Calculated properties

clean W(110) surface, dimethylbis(methylcyclopentadienyl)hafnium adsorbed on a full inhibitor layer of acetylacetone (enol) (bound by Hacac → C5H7O2* + ½ H2; 2.7 per nm²), less one molecule per cell,, 1.48 nm² cell, gas at 10 Pa by transition-state theory on optB88-vdW//r²SCAN+rVV10 (remark: not checked against measurements; with estimated vibrations) → lg θeq for molecular adsorption at 250 °C, with no reactions considered -1.4
Si0.5Ge0.5(100) with Si-OH and Ge-H on every dimer, zigzagging between the two sides of the row, reaction Ru(EtCp)2 → Ru(EtCp)* + EtCp* (with further changes of bonds, opening one of the surface's Si-Ge bonds; Ru(EtCp)2 = bis(ethylcyclopentadienyl)ruthenium), 1.22 nm² cell by HSE06-D3(BJ)//r²SCAN+rVV10 (remark: r2SCAN+rVV10 missed its lab check on barriers; a higher saddle may lie on the way; one random arrangement of the alloy) → transition-state energy relative to the adsorbed state 3.57 eV, apparent barrier (transition state vs. separated reactants) 2.50 eV
amorphous HfO2 with 6.7 OH/nm², reaction O-H* + Hf(NMe2)4 → O-Hf(NMe2)3* + HNMe2 (Hf(NMe2)4 = tetrakis(dimethylamido)hafnium) at a full inhibitor layer of imidazole (bound by imidazole + OH* → C3H3N2* + H2O; 3.3 per nm²), less one molecule per cell,, 1.19 nm² cell by ωB97M-V//r²SCAN+rVV10 (remark: not checked against measurements; one patch of a glass that a learned potential made) → final-state energy with products adsorbed, relative to reactants at infinite separation -1.98 eV, reaction energy between isolated reactants and isolated products -1.27 eV
bare TiN(100) surface, reaction Ru(tmm)(CO)3 → Ru(tmm)(CO)2* + CO* (Ru(tmm)(CO)3 = tricarbonyl(trimethylenemethane)ruthenium) at a full inhibitor layer of benzoic acid (bound by PhCOOH → C7H5O2* + ½ H2; 5.6 per nm²), less one molecule per cell,, 1.78 nm² cell, gas at 10 Pa by transition-state theory on optB88-vdW//r²SCAN+rVV10 (remark: not checked against measurements; from a constrained structure, not a true saddle; other bonds change too; with estimated vibrations) → Arrhenius activation energy of the reaction from the adsorbed state at 250 °C 4.26 eV, log10 k_fwd (k_fwd in s⁻¹, adsorbed reactant) at 250 °C -29.7, decadic logarithm of the reaction probability per incident molecule at 250 °C -43.4
amorphous SiO2 with 4.1 OH per nm², reaction [C2H3O2]* + CoCp(CO)2 → [C2H3O2]Co(C5H5)(CO)* + CO (CoCp(CO)2 = dicarbonyl(cyclopentadienyl)cobalt) at a full inhibitor layer of acetic acid (bound by AcOH + OH* → C2H3O2* + H2O; 3.4 per nm²), less one molecule per cell,, 1.45 nm² cell, gas at 10 Pa by transition-state theory on optB88-vdW//r²SCAN+rVV10 (remark: not checked against measurements; an unconfirmed saddle; one patch of a glass that a learned potential made; the slab has a lower form; with estimated vibrations) → Arrhenius activation energy of the reaction from the adsorbed state at 250 °C 1.79 eV, log10 k_fwd (k_fwd in s⁻¹, adsorbed reactant) at 250 °C -4.4, log10 of the backward rate constant (s⁻¹) at 250 °C 9.1, decadic logarithm of the reaction probability per incident molecule at 250 °C -14.9
a-Si3N4 slab terminated by NH2 (4.3 nm⁻²) and NH (4.3 nm⁻²), reaction Ir(MeCp)(chd) → Ir(MeCp)* + chd (Ir(MeCp)(chd) = (1,3-cyclohexadiene)(methylcyclopentadienyl)iridium), 1.16 nm² cell by optB88-vdW//r²SCAN+rVV10 (remark: not checked against measurements; its edge-sharing tetrahedra may be unusually reactive; one patch of a glass that a learned potential made; the slab has a lower form) → final-state energy with products adsorbed, relative to reactants at infinite separation 1.31 eV, reaction energy between isolated reactants and isolated products 1.79 eV, ΔE_des (gaseous product) 0.48 eV
bare NiAl(110) surface, reaction Hf(OtBu)4 → C16H35HfO4* + H* (by C-H scission; Hf(OtBu)4 = tetrakis(tert-butoxo)hafnium), 0.92 nm² cell, gas at 10 Pa by transition-state theory on rev-vdW-DF2//r²SCAN+rVV10 (remark: this method missed its lab check on sticking probabilities; assumes that the H is carried off; crowded by its periodic images) → common logarithm of the net per-site reaction rate in s⁻¹ at 150 °C, competition from other reactions ignored 0.4, common logarithm of the net per-site reaction rate in s⁻¹ at 250 °C, competition from other reactions ignored -1.1, common logarithm of the net per-site reaction rate in s⁻¹ at 350 °C, competition from other reactions ignored -2.2, common logarithm of the net per-site reaction rate in s⁻¹ at 450 °C, competition from other reactions ignored -2.9
hydroxylated m-ZrO2(-111), bridging OH coverage 4.5 nm⁻², reaction O-H* + MoO2(acac)2 → O-MoO2(acac)* + Hacac (MoO2(acac)2 = bis(acetylacetonato)dioxomolybdenum), 1.33 nm² cell, gas at 10 Pa by transition-state theory on ωB97M-V//r²SCAN+rVV10 (remark: r2SCAN+rVV10 missed its lab check on sticking probabilities; with estimated vibrations) → log10 of the backward rate constant (s⁻¹) at 250 °C -3.3, decadic logarithm of the reaction probability per incident molecule at 250 °C 0.0
hydroxylated rutile SnO2(110), with 4.7 terminal OH and 4.7 bridging OH per nm², reaction Ru(tmm)(CO)3 → Ru(tmm)(CO)2* + CO (Ru(tmm)(CO)3 = tricarbonyl(trimethylenemethane)ruthenium) at a full inhibitor layer of (dimethylamino)trimethylsilane (bound by SiMe3(NMe2) + H* → SiC3H9* + C2H7N; 2.3 per nm²), less one molecule per cell,, 1.29 nm² cell by HSE06-D3(BJ)//r²SCAN+rVV10 (remark: not checked against measurements; sensitive to the slab's thickness) → final-state energy with products adsorbed, relative to reactants at infinite separation 0.68 eV, reaction energy between isolated reactants and isolated products 0.79 eV
clean Cu(111) surface, reaction Ru(EtCp)2 → Ru(EtCp)* + EtCp* (Ru(EtCp)2 = bis(ethylcyclopentadienyl)ruthenium) at a full inhibitor layer of octylphosphonic acid (bound by OctPO3H2 → PC8H18O3* + ½ H2; 5.4 per nm²), less one molecule per cell,, 1.48 nm² cell, gas at 10 Pa by transition-state theory on optB88-vdW//r²SCAN+rVV10 (remark: not checked against measurements; a surface atom is drawn up, over an unknown barrier; an inhibitor lifts off the surface, over an unknown barrier; from a constrained structure, not a true saddle; includes a rearrangement of the surface; the inhibitors move aside, over an unknown barrier; the reference layer relaxed to a lower form; with estimated vibrations) → log10 k_fwd (k_fwd in s⁻¹, adsorbed reactant) at 250 °C -26.7
clean Cu(111) versus β-Si3N4(0001) with surface densities of 6.0 nm⁻² OH and 6.0 nm⁻² NH, initial uptake of dimethylbis(methylcyclopentadienyl)hafnium with no inhibitor, precursor at 10 Pa by transition-state theory on rev-vdW-DF2//r²SCAN+rVV10 (no better than guessing on published processes) (remark: this method missed its lab check on sticking probabilities; first steps on ideal surfaces, not a film's selectivity; the limits are for a further step that takes 1 s or no time; the slab has a lower form; this approach missed its lab check on selectivity; uptake on Cu(111) may be too high) → log₁₀ of uptake rate on Cu(111) over hydroxylated Si3N4 (lower limit, 150 °C) -6.3, log₁₀ of uptake rate on Cu(111) over hydroxylated Si3N4 (lower limit, 250 °C) -4.9, log₁₀ of uptake rate on Cu(111) over hydroxylated Si3N4 (lower limit, 350 °C) -3.9, upper bound of log10 of the Cu(111)-to-hydroxylated-Si3N4 uptake-rate ratio at 150 °C -3.2, upper bound of log10 of the Cu(111)-to-hydroxylated-Si3N4 uptake-rate ratio at 250 °C -2.7, upper bound of log10 of the Cu(111)-to-hydroxylated-Si3N4 uptake-rate ratio at 350 °C -2.4
amorphous WO3 with 4.1 OH per nm² (a model of tungsten's native oxide), carrying the product of O-H* + Ru(dmbd)(CO)3 → O-Ru(CO)3(dmbd·H)*, reaction Ru(CO)3(dmbd·H)* + H2 → RuH(CO)3* + dmbd·H2, 1.46 nm² cell, gas at 10 Pa by transition-state theory on optB88-vdW//r²SCAN+rVV10 (remark: not checked against measurements; a higher saddle may lie on the way; one patch of a glass that a learned potential made) → common logarithm of the net per-site reaction rate in s⁻¹ at 150 °C, competition from other reactions ignored -9.1, common logarithm of the net per-site reaction rate in s⁻¹ at 250 °C, competition from other reactions ignored -6.6, common logarithm of the net per-site reaction rate in s⁻¹ at 350 °C, competition from other reactions ignored -4.9, common logarithm of the net per-site reaction rate in s⁻¹ at 450 °C, competition from other reactions ignored -3.7
AlN(0001), with NH2 on three in four of the top Al atoms and NH3 on the rest, carrying the product of Mo(cht)(CO)3 → Mo(cht)(CO)2* + CO, reaction Mo(cht)(CO)2* + H2 → Mo(cht)(CO)(H2)* + CO, 1.00 nm² cell, gas at 10 Pa by transition-state theory on optB88-vdW//r²SCAN+rVV10 (remark: not checked against measurements; the ligand could probably leave far faster unaided; the polar slab has an unscreened field; with estimated vibrations) → log10 k_fwd (k_fwd in s⁻¹, adsorbed reactant) at 250 °C -7.9
clean Mo(110) surface, reaction InCp → C5H4In* + H* (by C-H scission; InCp = (cyclopentadienyl)indium) at a full inhibitor layer of butanethiol (bound by BuSH → C4H9S* + ½ H2; 5.9 per nm²), 1.54 nm² cell, gas at 10 Pa by transition-state theory on rev-vdW-DF2//r²SCAN+rVV10 (remark: not checked against measurements; from a constrained structure, not a true saddle; the inhibitors move aside, over an unknown barrier; the top may be a constrained point on the way into the layer; with estimated vibrations) → log10 k_fwd (k_fwd in s⁻¹, adsorbed reactant) at 250 °C -19.0
2×1-reconstructed Si(100) with both atoms of each dimer terminated by one H apiece, H2 adsorbed on a full inhibitor layer of butylphosphonic acid (bound by BuPO3H2 + H* → PC4H10O3* + H2; 5.1 per nm²), 1.18 nm² cell, gas at 10 Pa by transition-state theory on HSE06-D3(BJ)//r²SCAN+rVV10 (remark: r2SCAN+rVV10 missed its lab check on layers' densities and losses) → lg θeq for molecular adsorption at 250 °C, with no reactions considered -7.0
OH-terminated a-MoO3 (4.1 OH/nm²) as a model for molybdenum native oxide, reaction Ru(EtCp)(NC4H4) → C11H12NRu* + H* (by C-H scission; Ru(EtCp)(NC4H4) = (ethylcyclopentadienyl)(pyrrolyl)ruthenium), 1.46 nm² cell, gas at 10 Pa by transition-state theory on r²SCAN+rVV10 (remark: this method missed its lab check on sticking probabilities; an upper limit; from a constrained structure, not a true saddle; its electronic state is in doubt; one patch of a glass that a learned potential made; with estimated vibrations) → common logarithm of the net per-site reaction rate in s⁻¹ at 150 °C, competition from other reactions ignored -20.6, common logarithm of the net per-site reaction rate in s⁻¹ at 250 °C, competition from other reactions ignored -15.5, common logarithm of the net per-site reaction rate in s⁻¹ at 350 °C, competition from other reactions ignored -13.2, common logarithm of the net per-site reaction rate in s⁻¹ at 450 °C, competition from other reactions ignored -11.6